Computed values

Calculations on monoclinic Sc5TeSe5 (2 0 -1) (C2/m, no. 12) with r2SCAN yield a surface energy per unit area of 0.5 J m-2.